Simulation summary

r²SCAN predicts that Mn4Ti5 in No. 162 has a V/N of 15 Å3/atom.